| compound | space group | system | functional | remark | result |
|---|---|---|---|---|---|
| V10Si6C | P-31m | Ta replacing vanadium (site 3 of 3), 1 in 20 | r2SCAN | - | substitution energy -0.18 eV |
| Pd8SnAs2(1 0 0) surface | P-1 | 13.4 Å film | r²SCAN+D3(BJ)-ATM | - | γ_surf 1.43 J/m² |
| W2Pt4Ni3 | C2/m | (001) surface, 15.1 Å film | PET-OMat-S (machine-learned potential) | - | γ_surf 2.22 J/m² |
| NiGaSn2O6 | R3 | - | vdW-DF2 | - | total magnetic moment per atom 0.15 μ_B/atom |
| FeCo2Ni5 | Cmmm | - | PBEsol+DMFT | - | maximum long-time d-shell magnetic moment in the paramagnetic phase 2.355 μ_B; max. instantaneous d moment 2.661 μ_B |
| MgGeP2O8 | C2/m | neutral vacant Ge site, 48-atom cell, from the pure elements | PET-OMat-S (machine-learned potential) | - | E_form 10.15 eV |
| ordered MgS0.25Te0.75 | Pmm2 | As replacing S, 1 in 4 | DD-RSH-CAM | doubtful | theoretical largest eigenvalue gap in the neighborhood of the Fermi level 1.721 eV |
| SrPdSb(1 0 0) surface | I4_1md | 9.0 Å film | HSE06 | - | work function Φ 3.64 eV |
| ScBi3S6 | P21/m | (001) surface, 11.0 Å film | HSEsol+SOC | - | theoretical smallest valence-to-conduction band gap at the same k-point 1.397 eV |
| KAgReBrCl5 | P1 | - | r2SCAN | - | total magnetic moment per atom 0.33 μ_B/atom |
| ordered Hg0.6Zn0.4Te | I-4m2 | - | HSE06 | - | theoretical bandgap 0.65 eV |
| BaInTaO5 | C2/c | - | r2SCAN | - | average volume per atom 15.7 Å³ per atom |